Ga dangling bond with three N back-bonds where Ge replaces the Ga, near the SiO2/GaN interface on the polar faces, Ga-face GaN(0001)/SiO2, interface no. 1, 0.6 Å on the GaN side by HSE06 (remark: one site in one model; the defect moves or rebonds away from this site) => net spin moment (charge state +2) 0.00 μB, length of the Ge atom's shortest bond, to N (charge state +2) 1.799 Å, intrinsic atomic orbital (IAO) charge of the Ge atom (charge state +2) 1.32 e
rutile GeO2 (P42/mnm), V migration by the interstitial mechanism, path: the lowest for long-range travel along one line, charge +3 by PBEsol (remark: the supercell may bias an open shell's anisotropy; not checked against measurements) => lowest principal value of the saddle's elastic dipole less the ground state's orientation average (positive if it expands the crystal) -1.6 eV, middle principal value of the saddle's elastic dipole less the ground state's orientation average (positive if it expands the crystal) 2.4 eV, highest principal value of the saddle's elastic dipole less the ground state's orientation average (positive if it expands the crystal) 2.4 eV
zinc-blende ZnS(110) with as many H2S as top-layer Zn, one in three dissociated to SH and H, In atom (in C2H6In; bonded to 2 C, and to 2 S of the surface) of the adsorbed product of the step S-H* + InMe3 → S-InMe2* + CH4, surface coverage 0.82 nm⁻² by r²SCAN ΔSCF on r²SCAN+rVV10 geometries (remark: its lab check passed, but had no case like this; the surface is metastable, as it has a lower form; its calibration, in a metal, may not carry over; the product may have lower forms) => core-level In 3d5/2 binding energy (from the vacuum level of the adsorbate-free surface, calibrated to one measured line) 449.43 eV
zinc blende carborundum, manganese substituting for silicon (Mn_Si), 3C polytype, charge -1, spin 2, about Cs symmetry, nucleus: Si with 4 C at 1.83 to 1.89 Å, 3.11 Å from the atom with the most spin by HSE06 (remark: the isotropic part lacks core polarization) => isotropic ²⁹Si hyperfine coupling a -7.05 MHz, axial ²⁹Si hyperfine coupling b (A∥ = a + 2b) -0.50 MHz
a bilayer of GaSe-type Ga2SSe (Se-Ga-Ga-S from the bottom) on GaSe-type Ga2SSe (S-Ga-Ga-Se from the bottom) in AbbA AccA stacking, sites lettered from the bottom, anions in capitals by HSE06-D3(BJ) on r²SCAN+rVV10 geometries (remark: not checked against measurements; sensitive to the layer spacing, which this method didn't relax) => energy relative to AbbA BaaB stacking 96.96 meV per unit cell
polar orthorhombic (Pca21) ZrO2 with uncompensated vacancies on 3.12% of the O sites, clamped to the polar phase's (111) plane at 0% biaxial strain, in its own lowest orientation, Zr32O62 cell by HSE06 on r²SCAN+rVV10 geometries (remark: not checked against measurements) => highest filled level relative to the polar Pca21 film's (aligned at the anions) 0.00 eV, lowest empty level relative to the polar Pca21 film's (aligned at the anions) 0.00 eV
Co (cobalt metal) (No. 225), O atom adsorption on the (111) surface, stepped (332) slab, no reconstruction, step type: B (close-packed, triangular microfacet), terrace width: 11.3 Å, coverage: 1 O per 7.3 Å of step, site: fcc hollow at step, Co coordination: 2 edge + 1 terrace by PBEsol => height above the unrelaxed step edge 1.13 Å, offset from the unrelaxed step edge towards the lower terrace -0.53 Å, shortest O-Co distance 1.81 Å
amorphous Ga-Zn oxide (Ga:Zn = 5:1), O atom (bonded to 2 Ga and 2 Zn; 3.83 Å from the defect) at an O vacancy holding one H (charge +1; as H on metal; the missing O was bonded to 3 Ga; nearest metals Ga at 1.6 Å, Ga at 1.9 Å, Ga at 3.0 Å, Ga at 3.2 Å and Ga at 3.6 Å) by LAK on r²SCAN geometries (remark: such values missed their lab check; a learned potential made the glass; includes a lasting rearrangement of the glass) => quadrupole coupling C_Q of ¹⁷O 4.04 MHz
amorphous In-Ga-Zn oxide (In:Ga:Zn = 2:1:3), O atom (bonded to 1 In and 2 Zn; 3.08 Å from the defect) at an O vacancy with one H 3.7 Å away (charge +1; as H on metal; the missing O was bonded to 3 In and 2 Zn; the metals nearest to the vacant site are Zn at 2.2 Å, In at 2.2 Å, In at 2.3 Å, In at 2.5 Å and Zn at 2.5 Å) by r²SCAN (remark: not checked against measurements; a learned potential made the glass; without the cell's charged background, about 0.2 eV higher per unit of positive charge; with the core hole its sign may differ) => initial-state O 1s binding-energy shift (relative to its element's mean in the defect-free film) -0.14 eV, initial-state O 1s binding-energy shift (relative to the same atom without the defect) 0.10 eV
Zn-Zr co-doped h-BN-like Al0.75Sc0.25N (2.08% Zn, 2.08% Zr of cation sites), constrained to be planar, stress-free, Al34Sc12ZrZnN48 SQS supercell, one configuration by r²SCAN+rVV10 => volume per cation site 21.49 Å³, c/a ratio 1.259
a single Mn adatom on Rh(100) by RPBE (remark: the same calculation in r2SCAN+rVV10 missed its lab check on barriers) => hopping diffusion barrier in the easiest direction 0.592 eV
amorphous In-Ga-Zn-O (In:Ga:Zn = 2:1:2), O atom (bonded to 1 In, 1 Ga and 1 Zn; 3.23 Å from the defect) at an O vacancy (charge +2; the missing O was bonded to 2 In and 1 Ga; nearest metals Ga at 2.0 Å, In at 2.2 Å, In at 2.5 Å, Ga at 3.3 Å and Zn at 3.6 Å) by LAK on r²SCAN geometries (remark: such values missed their lab check; a learned potential made the glass; includes a lasting rearrangement of the glass) => quadrupole coupling C_Q of ¹⁷O 4.26 MHz